When a surface N atom (bonded to 3 Ga, and to Al of the adsorbate; 0.1 Å above the adsorbate-free surface's top heavy atom) beside intact adsorbed AlEt3 on bare GaN(10-10) (coverage 1.01 per nm²) is calculated with r²SCAN+rVV10 (remark: at best metastable, as a reacted form is lower), the shortest N-Ga bond distance is 1.88 Å, the largest bond length d(N–Ga) is 1.98 Å and the d(N–Al_ads) is 1.90 Å.